Relaxed structures from a DFT study of these cases:
- an O vacancy with 2 N in place of 2 O beside it near the interface of amorphous ZrO2 on amorphous Al2O3
- an O vacancy near the interface of amorphous ZrO2 on amorphous Al2O3

They can include metastable forms and reference structures, such as a clean host or a free molecule. Learned potentials proposed many of the starting structures, and made any amorphous part.

A periodic cell (Al52N2O155Zr40, charge +4), relaxed in r2SCAN:
249
Lattice="11 0 0 0 11 0 0 0 23.5601" pbc="T T T"
O 6.526 2.686 0
O 0.621 4.528 0.114
Zr 10.929 6.575 0.108
Al 3.183 7.136 0.105
O 7.057 7.572 0.054
Zr 4.548 2.252 0.433
Zr 1.071 9.476 0.365
O 9.54 3.162 0.526
O 2.276 0.164 0.589
O 3.599 5.407 0.582
Zr 8.113 1.813 0.829
O 10.069 8.313 1.025
Zr 8.072 9.025 1.071
Zr 4.476 9.96 1.078
O 1.601 7.543 1.309
O 7.357 5.287 1.419
O 4.336 7.744 1.422
O 8.582 10.968 1.476
O 0.779 1.927 1.639
Zr 5.243 5.746 1.848
O 6.3 9.827 1.823
O 4.331 1.064 2.016
O 4.957 3.674 2.017
Zr 10.99 3.797 2.096
O 10.157 5.888 2.071
O 0.729 9.807 2.393
Zr 2.047 0.586 2.734
O 6.977 1.637 2.652
O 3.308 9.847 2.736
O 1.625 4.318 3.004
Zr 10.607 8.057 3.018
O 8.52 8.942 3.139
Zr 8.278 5.379 3.216
Zr 2.924 7.913 3.258
O 3.913 6.134 3.397
O 6.641 6.713 3.391
O 9.465 3.62 3.493
Zr 7.407 10.772 3.494
Zr 5.172 2.37 3.576
O 1.183 7.03 3.973
O 3.262 1.615 4.084
O 9.073 0.744 4.2
O 6.951 3.973 4.181
O 9.365 6.911 4.373
O 0.969 0.712 4.464
Zr 2.665 4.918 4.541
O 6.043 9.512 4.486
O 4.408 3.864 4.757
Zr 8.361 2.546 4.934
Zr 7.47 7.9 4.871
O 10.877 8.95 4.96
O 6.488 1.444 5.16
O 3.37 8.344 5.195
Zr 10.384 10.818 5.502
O 1.765 3.331 5.571
O 8.431 9.696 5.658
O 7.48 5.998 5.828
Zr 2.362 1.37 5.919
Zr 0.021 7.096 5.927
Zr 5.817 4.727 6.037
Zr 4.783 9.366 6.119
O 4.204 0.337 6.152
O 1.674 5.834 6.155
O 10.05 1.937 6.287
O 10.207 5.177 6.269
O 4.259 5.959 6.468
O 7.734 3.433 6.679
O 6.534 8.284 6.702
O 1.33 10.826 6.747
Zr 0.73 4.075 7.114
Zr 5.772 1.367 7.26
O 4.907 3.222 7.277
Zr 8.474 5.232 7.487
O 1.13 8.01 7.458
O 9.459 7.341 7.626
Zr 7.826 9.638 7.591
O 9.939 10.393 7.613
O 7.803 0.746 7.651
Zr 2.935 6.828 7.686
O 1.566 2.317 7.868
O 5.825 10.337 7.911
O 6.474 5.169 8.109
O 3.851 8.661 8.105
Zr 9.538 1.568 8.213
O 9.975 3.684 8.368
Zr 0.817 9.838 8.367
O 1.58 5.334 8.538
O 3.909 0.986 8.606
O 6.183 2.13 9.228
Zr 5.224 4.053 9.2
O 4.098 5.922 9.39
Zr 4.326 10.197 9.447
O 0.008 0.71 9.496
Zr 2.334 1.776 9.644
O 8.72 5.629 9.558
Zr 9.707 7.438 9.648
O 8.312 8.95 9.566
O 2.225 10.431 9.759
O 3.284 3.572 10.001
O 0.118 8.794 10.089
O 9.002 2.145 10.229
O 2.29 7.364 10.255
Zr 9.77 4.103 10.407
Zr 2.076 5.288 10.47
O 0.806 3.546 10.554
O 6.111 10.496 10.608
O 10.909 5.984 10.916
Zr 4.388 7.195 10.968
Zr 6.131 1.463 11.064
O 6.055 3.878 11.069
O 6.28 7.701 11.202
O 4.13 1.233 11.262
O 3.802 9.109 11.256
Zr 10.29 0.826 11.384
Zr 7.535 9.18 11.443
Zr 1.689 9.003 11.499
O 1.563 1.373 11.593
O 8.224 0.285 12.118
O 8.691 4.237 12.147
O 3.432 5.96 12.21
N 9.23 7.712 12.166
Al 1.147 3.021 12.264
O 0.02 10.201 12.338
Al 6.994 3.983 12.513
O 10.511 2.449 12.63
Al 3.023 1.139 12.722
Al 10.938 6.368 12.717
O 1.333 7.483 12.934
O 6.612 2.264 13.004
O 0.786 4.668 12.998
N 8.3 7.768 12.962
O 2.276 10.471 13.317
O 2.455 2.813 13.451
Al 9.822 3.963 13.62
Al 8.204 1.144 13.747
O 4.402 0.657 13.819
Al 2.983 6.688 13.837
O 6.769 4.989 13.907
O 9.718 5.772 13.921
O 3.767 8.315 14.141
Al 0.517 10.603 14.059
O 9.694 0.34 14.394
Al 5.635 1.699 14.438
O 8.81 2.703 14.417
Al 8.016 6.19 14.41
Al 3.714 10.078 14.461
Al 1.681 4.034 14.744
O 4.531 6.085 14.714
O 6.986 0.704 14.951
O 0.87 1.132 15.075
O 2.067 5.786 15.139
O 10.882 3.774 15.246
Al 10.284 2.006 15.254
Al 5.57 4.84 15.286
O 6.89 7.324 15.266
Al 5.063 7.733 15.344
O 0.048 9.453 15.312
O 5.257 3.075 15.448
O 5.268 9.607 15.683
O 2.98 10.741 15.925
O 8.369 5.246 15.984
O 8.146 9.576 16.027
O 2.386 3.134 16.127
Al 9.676 10.512 16.087
Al 2.205 1.308 16.221
Al 6.672 10.631 16.335
Al 10.109 5.29 16.514
O 9.773 7.251 16.466
Al 8.091 7.884 16.49
O 9.69 1.253 16.728
Al 0.059 8.44 16.749
Al 2.231 6.232 16.927
O 5.255 0.79 16.952
O 4.299 7.54 16.954
O 5.879 5.003 17.069
Al 5.479 2.512 17.202
Al 4.19 10.307 17.217
O 1.617 7.889 17.35
O 7.214 2.868 17.449
O 0.631 5.538 17.362
Al 7.644 4.657 17.495
O 10.338 9.836 17.662
Al 8.422 1.657 17.829
O 7.58 0.119 17.917
O 2.529 1.51 17.921
Al 2.559 3.362 17.931
O 7.235 7.447 17.933
O 3.163 5.17 17.992
O 9.548 4.405 18.055
Al 5.48 7.787 18.209
O 5.502 9.558 18.359
O 2.887 10.087 18.433
O 4.41 3.163 18.474
Al 4.875 5.002 18.605
Al 2.062 8.646 18.894
O 1.132 3.57 19.021
Al 0.109 5.061 19.101
O 7.555 5.15 19.215
Al 6.91 10.203 19.279
Al 10.621 10.455 19.316
O 8.981 2.15 19.376
O 5.175 6.601 19.441
Al 2.585 0.53 19.498
Al 7.915 6.974 19.596
O 0.765 0.709 19.71
O 9.648 6.863 19.658
O 0.552 9.018 19.746
Al 8.752 3.923 19.802
O 1.075 6.287 20.052
O 7.542 8.784 20.062
O 2.959 7.979 20.214
O 2.655 2.065 20.445
Al 0.884 2.405 20.355
O 5.27 4.402 20.418
O 9.334 10.847 20.45
O 6.617 0.52 20.455
Al 10.93 7.579 20.557
Al 3.886 3.247 20.653
O 10.27 4.236 20.677
Al 8.182 1.397 20.796
O 3.66 10.672 20.809
Al 2.587 6.35 21.003
O 7.811 3.185 21.176
Al 5.527 6.035 21.205
O 2.892 4.571 21.346
O 7.191 6.751 21.292
Al 3.865 8.905 21.448
Al 5.179 0.291 21.534
O 4.95 2.265 21.69
Al 7.117 8.497 21.825
O 5.555 9.36 21.812
Al 6.292 3.475 21.926
O 4.2 6.968 21.977
O 0.357 2.437 22.082
Al 9.533 10.671 22.202
O 10.997 8.095 22.258
O 8.532 1.086 22.508
Al 10.236 3.869 22.519
O 1.835 6.373 22.649
O 8.41 9.422 22.631
O 6.094 5.064 22.694
O 9.313 5.542 22.859
O 0.065 10.966 22.987
Al 2.378 4.556 23.11
O 3.013 8.932 23.089
Al 7.587 5.903 23.235
O 5.05 0.365 23.29
O 2.67 2.785 23.43
Al 1.198 1.528 23.451

A periodic cell (Al52N2O155Zr40, charge +6), relaxed in HSE06:
249
Lattice="11 0 0 0 11 0 0 0 23.5601" pbc="T T T"
O 6.516 2.643 0.04
O 7.059 7.55 0.027
O 0.606 4.508 0.145
Zr 10.909 6.553 0.111
Al 3.185 7.121 0.117
Zr 4.539 2.198 0.44
Zr 1.062 9.451 0.359
O 9.535 3.121 0.534
O 2.252 0.141 0.616
O 3.598 5.4 0.614
Zr 8.109 1.781 0.83
O 10.05 8.291 1.012
Zr 8.054 8.991 1.024
Zr 4.458 9.94 1.105
O 1.568 7.546 1.34
O 7.308 5.277 1.408
O 4.305 7.726 1.459
O 8.541 10.941 1.48
O 0.768 1.917 1.661
O 6.296 9.792 1.781
Zr 5.206 5.711 1.882
O 4.353 1.023 2.034
O 4.922 3.639 2.023
Zr 10.958 3.779 2.097
O 10.118 5.863 2.062
O 0.695 9.801 2.385
Zr 2.005 0.554 2.733
O 6.987 1.627 2.705
O 3.273 9.825 2.755
O 1.567 4.317 3.035
Zr 10.583 8.07 2.992
O 8.5 8.904 3.101
Zr 8.257 5.371 3.171
Zr 2.887 7.896 3.241
O 3.87 6.12 3.422
O 6.621 6.707 3.361
Zr 7.421 10.73 3.431
O 9.413 3.621 3.478
Zr 5.142 2.355 3.572
O 1.134 7.049 3.978
O 3.219 1.606 4.074
O 6.894 3.96 4.138
O 9.047 0.742 4.165
O 9.346 6.901 4.355
O 6.012 9.529 4.417
O 0.93 0.715 4.464
Zr 2.614 4.918 4.535
O 4.36 3.865 4.755
Zr 7.437 7.881 4.816
Zr 8.296 2.523 4.875
O 10.82 8.965 4.952
O 6.416 1.511 5.23
O 3.355 8.306 5.197
Zr 10.334 10.843 5.484
O 1.72 3.373 5.611
O 8.353 9.753 5.598
O 7.424 5.976 5.744
Zr 2.315 1.393 5.879
Zr 10.953 7.132 5.874
Zr 5.834 4.651 5.98
Zr 4.76 9.412 6.02
O 4.136 0.375 6.214
O 1.686 5.933 6.178
O 9.951 1.869 6.278
O 10.261 5.225 6.316
O 7.738 3.482 6.612
O 4.292 5.901 6.581
O 6.466 8.285 6.604
O 1.32 10.821 6.736
Zr 0.774 4.128 7.182
Zr 5.764 1.365 7.293
O 4.946 3.255 7.294
Zr 8.462 5.286 7.376
O 9.19 7.46 7.353
Zr 7.822 9.573 7.497
Zr 2.987 6.822 7.633
O 9.899 10.382 7.584
O 7.747 0.696 7.732
O 0.679 7.937 7.765
O 1.64 2.345 7.889
O 5.783 10.273 7.853
O 3.657 8.728 7.968
O 6.539 5.225 8.108
Zr 9.477 1.572 8.207
O 10.027 3.657 8.339
Zr 0.786 9.97 8.39
O 1.629 5.414 8.571
O 4.022 1.039 8.721
Zr 5.267 4.169 9.144
O 6.243 2.277 9.203
Zr 10.046 7.488 9.238
Zr 4.243 10.154 9.319
O 10.971 0.705 9.445
O 8.972 5.756 9.37
O 4.186 6.075 9.482
O 8.412 8.877 9.569
Zr 2.417 1.867 9.668
O 2.229 10.508 9.757
O 3.328 3.678 9.94
O 9.101 2.218 10.224
O 0.106 8.912 10.183
Zr 9.814 4.187 10.352
O 2.317 7.412 10.383
Zr 2.162 5.364 10.49
O 6.04 10.638 10.483
O 0.846 3.679 10.596
Zr 5.934 1.649 11.01
O 10.884 6.13 10.997
O 6.003 3.89 11.097
Zr 4.443 7.264 11.12
O 3.853 9.174 11.177
Zr 7.42 9.465 11.166
O 4.025 1.424 11.316
Zr 10.334 0.868 11.354
O 6.337 7.895 11.481
Zr 1.701 9.051 11.526
O 1.541 1.43 11.56
O 8.305 0.248 12.052
O 8.685 4.226 12.069
O 3.449 5.953 12.239
Al 1.141 3.058 12.274
O 0.07 10.27 12.357
Al 7.016 3.933 12.503
O 10.526 2.461 12.632
Al 2.976 1.174 12.772
Al 0.069 6.318 12.787
O 6.628 2.202 12.944
O 1.385 7.493 13.005
O 0.739 4.664 13.067
N 9.593 8.283 13.14
N 8.6 8.728 13.161
O 2.296 10.48 13.307
O 2.417 2.83 13.478
Al 9.825 3.959 13.561
Al 8.223 1.123 13.703
O 4.408 0.651 13.778
O 9.588 5.838 13.768
Al 2.997 6.685 13.871
O 6.737 4.843 13.954
O 3.841 8.302 14.047
Al 0.536 10.631 14.082
O 9.705 0.343 14.392
Al 5.657 1.651 14.418
O 8.806 2.703 14.359
Al 3.764 10.065 14.434
Al 7.985 5.92 14.554
O 4.567 6.077 14.694
Al 1.661 4.004 14.803
O 7.015 0.669 14.911
O 0.874 1.14 15.089
O 7.042 7.299 15.124
Al 10.268 2.011 15.24
O 2.087 5.754 15.162
O 10.843 3.802 15.256
Al 5.482 4.756 15.301
Al 5.133 7.724 15.28
O 0.059 9.459 15.314
O 5.223 3.001 15.435
O 5.319 9.581 15.597
O 3.007 10.71 15.899
O 8.429 5.119 16.04
O 8.182 9.555 16.011
Al 9.694 10.52 16.106
Al 2.216 1.27 16.24
O 2.365 3.101 16.16
Al 6.696 10.602 16.317
O 9.824 7.199 16.435
Al 8.158 7.861 16.449
Al 10.136 5.215 16.612
O 9.689 1.26 16.718
Al 0.08 8.427 16.748
O 5.275 0.725 16.909
O 4.381 7.557 16.888
O 5.889 4.981 17.039
Al 2.208 6.182 16.957
Al 5.479 2.438 17.184
Al 4.211 10.236 17.191
O 1.633 7.85 17.349
O 7.205 2.822 17.437
O 0.645 5.483 17.424
Al 7.62 4.594 17.528
O 10.36 9.824 17.66
Al 8.426 1.634 17.837
O 7.602 0.09 17.899
O 2.544 1.463 17.931
O 7.284 7.384 17.868
Al 2.583 3.317 17.963
O 3.173 5.148 17.997
O 9.559 4.358 18.119
Al 5.537 7.748 18.167
O 5.551 9.521 18.296
O 4.427 3.135 18.402
O 2.916 10.036 18.42
Al 4.876 4.958 18.599
Al 2.073 8.61 18.902
O 1.157 3.527 19.066
Al 0.119 5.004 19.173
O 7.537 5.099 19.228
Al 6.921 10.177 19.259
Al 10.637 10.423 19.328
O 8.965 2.118 19.387
O 5.212 6.577 19.404
Al 2.614 0.482 19.496
Al 7.916 6.932 19.579
O 0.796 0.658 19.731
O 9.645 6.822 19.671
O 0.551 8.971 19.733
Al 8.749 3.886 19.829
O 7.533 8.74 20.022
O 1.067 6.245 20.099
O 2.949 7.935 20.23
O 6.611 0.479 20.45
O 2.69 2.024 20.442
Al 0.92 2.346 20.38
O 5.2 4.38 20.396
O 9.343 10.821 20.451
Al 10.925 7.546 20.565
O 10.257 4.202 20.712
Al 8.171 1.359 20.8
Al 3.856 3.237 20.75
O 3.664 10.624 20.803
Al 2.574 6.321 21.048
O 7.797 3.141 21.185
Al 5.525 6.003 21.178
O 7.189 6.722 21.277
O 2.855 4.544 21.411
Al 5.18 0.227 21.535
Al 3.866 8.863 21.453
O 4.949 2.248 21.736
Al 7.117 8.466 21.791
O 5.558 9.323 21.789
Al 6.3 3.426 21.963
O 4.197 6.932 21.978
O 0.376 2.41 22.099
Al 9.533 10.649 22.201
O 0.001 8.066 22.267
O 8.524 1.056 22.516
Al 10.24 3.837 22.535
O 8.401 9.399 22.607
O 6.097 5.027 22.659
O 1.827 6.357 22.697
O 9.308 5.515 22.877
O 0.054 10.937 23.005
O 3.016 8.911 23.106
Al 2.366 4.537 23.164
Al 7.572 5.88 23.215
O 4.998 0.315 23.287
Al 1.188 1.51 23.477
O 2.673 2.764 23.469

A periodic cell (Al52N2O155Zr40, charge +6), relaxed in HSE06:
249
Lattice="11 0 0 0 11 0 0 0 23.5601" pbc="T T T"
Al 3.451 7.027 0.002
O 6.462 2.633 0.096
O 0.59 4.479 0.061
Zr 10.905 6.514 0.153
Zr 1.12 9.435 0.265
O 2.3 0.118 0.533
Zr 4.506 2.131 0.516
O 9.511 3.074 0.488
O 3.744 5.307 0.578
Zr 8.079 1.734 0.816
O 9.806 8.092 1.01
Zr 7.947 8.936 1.002
Zr 4.405 9.906 1.151
O 7.285 5.259 1.431
O 1.287 7.655 1.423
O 4.27 7.624 1.517
O 8.502 10.9 1.454
O 0.737 1.838 1.599
O 6.225 9.749 1.802
Zr 10.899 3.719 2.023
Zr 5.238 5.591 1.993
O 10.084 5.654 1.993
O 4.238 0.92 2.14
O 4.897 3.539 2.142
O 0.525 9.995 2.19
O 6.916 1.565 2.644
Zr 1.98 0.579 2.682
O 1.618 4.299 2.721
O 3.119 9.714 2.749
Zr 10.618 8.278 2.876
O 8.465 8.931 3.09
Zr 8.339 5.359 3.193
Zr 2.925 7.744 3.261
O 6.623 6.661 3.419
Zr 7.482 10.741 3.422
O 9.497 3.594 3.526
O 3.846 5.949 3.48
Zr 5.172 2.239 3.685
O 1.1 7.163 3.852
O 3.009 2.06 3.953
O 9.108 0.748 4.151
O 7.026 3.954 4.171
Zr 2.689 4.372 4.303
O 9.419 6.933 4.258
O 6.057 9.555 4.381
O 1.046 0.597 4.489
Zr 7.498 7.878 4.795
Zr 8.414 2.528 4.941
O 4.548 3.755 4.863
O 10.835 9.036 4.851
O 3.435 8.221 5.237
O 6.563 1.499 5.252
Zr 10.367 10.84 5.514
O 1.513 3.322 5.603
Zr 0.134 7.131 5.649
O 8.407 9.748 5.627
O 1.845 5.795 5.825
O 7.661 5.996 5.755
O 4.187 0.511 5.946
Zr 2.314 1.429 5.909
Zr 5.991 4.712 6.007
Zr 4.857 9.521 5.97
O 10.016 1.844 6.279
O 10.412 5.42 6.482
O 4.548 5.978 6.557
O 6.528 8.308 6.568
O 7.905 3.488 6.693
O 1.341 10.943 6.862
Zr 3.045 7.031 7.044
O 1.055 8.066 7.239
Zr 5.891 1.444 7.331
O 5.085 3.32 7.31
Zr 0.962 4.287 7.258
Zr 8.605 5.284 7.458
Zr 7.887 9.559 7.525
O 9.959 10.323 7.589
O 5.831 10.341 7.691
O 7.851 0.714 7.772
O 9.14 7.602 7.814
O 3.786 8.786 7.835
O 1.777 2.454 7.897
O 6.643 5.316 8.04
Zr 9.585 1.596 8.217
Zr 0.829 9.786 8.345
O 10.224 3.727 8.396
O 2.024 5.665 8.418
O 4.064 0.97 8.61
O 6.349 2.371 9.179
Zr 5.452 4.267 9.171
Zr 4.373 10.08 9.264
O 10.952 0.621 9.484
O 8.806 5.6 9.506
Zr 2.619 1.901 9.629
O 3.495 3.701 9.809
Zr 9.505 7.508 9.758
O 8.106 8.954 9.92
O 2.339 10.271 9.86
O 4.59 6.04 10.012
O 0.123 8.72 10.074
O 9.107 2.266 10.191
O 6.188 10.879 10.194
Zr 2.57 5.488 10.373
Zr 9.881 4.212 10.456
O 1.017 4.043 10.627
O 2.652 7.587 10.708
Zr 6.107 1.698 11
O 4.865 9.107 11.043
O 6.108 3.892 11.112
O 10.508 6.287 11.208
Zr 10.252 0.904 11.322
O 4.131 1.443 11.278
O 1.598 1.558 11.442
Zr 6.954 9.488 11.41
Zr 1.575 9.027 11.53
Zr 4.712 7.188 11.639
O 6.619 7.587 12.03
O 8.077 0.355 12.065
O 8.675 4.252 12.135
Al 1.19 3.197 12.2
O 10.983 10.295 12.316
O 3.315 5.798 12.383
O 10.545 2.568 12.451
Al 7.015 3.97 12.569
Al 2.979 1.237 12.677
Al 10.97 6.354 12.91
O 6.582 2.271 13.02
O 1.295 7.514 13.116
O 0.616 4.675 13.168
N 9.493 8.349 13.235
N 8.547 8.885 13.227
O 2.282 10.471 13.172
O 2.393 2.866 13.451
Al 9.831 3.996 13.577
Al 8.15 1.162 13.721
O 4.342 0.696 13.763
O 3.886 8.275 13.789
O 9.527 5.848 13.892
Al 2.86 6.657 13.902
O 6.632 4.887 13.987
Al 0.471 10.632 14.046
O 8.841 2.704 14.322
Al 3.748 10.072 14.332
O 9.656 0.353 14.366
Al 5.594 1.685 14.428
Al 7.905 5.939 14.578
Al 1.602 3.972 14.801
O 4.473 6.139 14.776
O 6.971 0.738 14.958
O 0.856 1.126 15.033
Al 10.251 2.003 15.248
O 1.989 5.727 15.207
O 6.983 7.324 15.156
Al 5.142 7.778 15.203
O 10.799 3.779 15.334
Al 5.388 4.775 15.333
O 0.016 9.479 15.307
O 5.327 9.614 15.373
O 5.148 3.017 15.461
O 2.941 10.581 15.832
O 8.126 9.572 16.019
O 2.317 3.048 16.137
O 8.33 5.12 16.065
Al 9.64 10.526 16.102
Al 2.21 1.196 16.194
Al 6.626 10.614 16.309
O 9.776 7.213 16.433
Al 8.129 7.878 16.451
Al 10.038 5.146 16.615
O 9.651 1.261 16.709
Al 0.031 8.432 16.738
O 4.353 7.884 16.833
O 5.156 0.648 16.864
O 5.807 5.058 17.049
Al 2.028 6.122 16.978
Al 4.152 9.99 17.108
Al 5.396 2.352 17.173
O 7.103 2.825 17.445
O 1.574 7.82 17.355
Al 7.519 4.601 17.549
O 0.5 5.476 17.487
O 10.316 9.825 17.654
Al 8.376 1.67 17.81
O 7.548 0.134 17.877
O 2.466 1.402 17.893
Al 2.514 3.258 17.942
O 7.276 7.352 17.865
O 3.076 5.147 17.961
O 9.444 4.294 18.112
Al 5.54 7.739 18.127
O 5.596 9.514 18.239
O 4.341 3.12 18.318
O 2.908 9.967 18.418
Al 4.761 4.933 18.563
Al 2.025 8.571 18.917
O 1.092 3.507 19.058
Al 0.031 4.995 19.22
Al 6.914 10.189 19.235
O 7.473 5.093 19.258
O 5.125 6.574 19.333
Al 10.603 10.403 19.324
O 8.927 2.087 19.374
Al 2.609 0.444 19.455
Al 7.933 6.93 19.553
O 0.793 0.606 19.73
O 9.658 6.754 19.664
O 0.493 8.933 19.727
Al 8.675 3.849 19.818
O 7.581 8.764 19.978
O 1.031 6.192 20.183
Al 0.904 2.299 20.349
O 5.081 4.366 20.322
O 2.875 7.919 20.281
O 6.576 0.471 20.444
O 2.683 2.008 20.386
O 9.325 10.814 20.459
Al 10.902 7.518 20.596
O 10.178 4.177 20.7
Al 8.148 1.322 20.783
Al 3.802 3.227 20.808
O 3.636 10.617 20.811
Al 5.567 5.949 21.073
Al 2.547 6.289 21.096
O 7.744 3.078 21.172
O 7.168 6.752 21.197
Al 3.869 8.863 21.418
O 2.796 4.516 21.466
Al 5.162 0.214 21.553
Al 7.106 8.46 21.735
O 5.555 9.324 21.723
O 4.907 2.236 21.782
O 4.256 6.882 21.913
Al 6.293 3.357 22.018
O 0.364 2.381 22.06
Al 9.503 10.621 22.207
O 0.035 8.053 22.296
O 8.472 1.017 22.512
Al 10.221 3.827 22.499
O 6.156 4.995 22.556
O 8.37 9.369 22.6
O 1.922 6.378 22.821
O 9.283 5.503 22.86
O 0.056 10.908 22.951
O 3.117 8.843 23.128
Al 2.376 4.509 23.222
Al 7.559 5.851 23.24
O 5.007 0.281 23.329
Al 1.174 1.466 23.423
O 2.674 2.729 23.498
O 6.969 7.515 23.535
